Calculated properties

VGe (space group P2_13, No. 198) | r2SCAN meta-GGA | magnetic moment: 0.0 μ_B/atom
Sr5Si2N6 (space group P2_12_12_1, No. 19) | r2SCAN meta-GGA | magnetic moment: 0.0 μ_B/atom
CuAsSe (space group Pnma, No. 62) | r2SCAN+rVV10 | magnetic moment: 0.0 μ_B/atom
SnZn7Mg40N32 (space group Imm2, No. 44) | r2SCANh | average volume per atom: 12 Å^3/atom
Ag16Cu8AuO32P7 (space group P1, No. 1) | HSE06 hybrid DFT | computed smallest direct gap: 0.53 eV
MgHgSn2As4 (space group I-4) | derived from HSE06, and from the study of doping limits (r2SCAN+rVV10, against HSE06's band edges) | doping-limit window width: 0.78 eV
PdMgLiSb (space group F-43m, No. 216) | r2SCAN meta-GGA | formation energy from the elements: -0.5 eV per atom
NaLaMgWO6 (space group C2/m) | HSE06 hybrid DFT | computed smallest direct gap: 4.70 eV
zinc-blende HgTe | DFT (PBEsol) | magnetic moment: 0.0 μ_B/atom
IrSi29N40 (space group P1, No. 1) | r2SCAN meta-GGA | average volume per atom: 10 Å^3/atom
CuNi2Y2 (space group Immm, No. 71) | DFT (PBEsol) | formation energy from the elements: -0.4 eV per atom
wadsleyite (Mg2SiO4), lithium in an interstitial position | r2SCAN meta-GGA | change in cell volume induced by one extra lithium atom: 11.7 Å³ | net cell magnetic moment change ΔM for one added Li atom: 0.00 Bohr magnetons
ScHfSb (space group P4/nmm) | r2SCAN meta-GGA | D_calc: 8.37 g/cm3 | decomposition energy ΔE_d (compound minus competing phases): 18 meV/atom | cohesive energy E_c: 5.07 eV per atom | density of states at the Fermi level: 0.82 per eV per atom
Be15CdSn16P32 (space group P-4), (110) surface | r2SCAN meta-GGA | surface formation energy: 1.0 J/m2
Lu2SI2 (space group R-3m, No. 166) | r2SCAN+rVV10 | D_calc: 7.61 g/cm3 | decomposition energy ΔE_d (compound minus competing phases): -23 meV/atom | cohesive energy E_c: 4.72 eV per atom | density of states at the Fermi level: 0.22 per eV per atom
Ga3SiCN3 (space group Pm, No. 6) | r2SCAN meta-GGA | electronic contribution to the dielectric constant from r2SCAN: 5.59